Calculated properties

double perovskite Ba₂NiWO₆ was studied in DFT-PBE, where its energy of formation equals -2.3 eV per atom.
chalcopyrite CuAlSe₂ was studied in revPBE, where its energy of formation equals -0.6 eV per atom.
Within r2SCAN+rVV10, corrected for spin-orbit coupling, the Pt-Hg compound PtHg₂ [P4/mmm] is found to have an energy of formation of -0.1 eV per atom. As measured, it has a formation enthalpy of -5.5 kcal/mol.
Na₂In₂SiS₆ [Cc] was studied in vdW-DF2, where its energy of formation equals -0.9 eV per atom.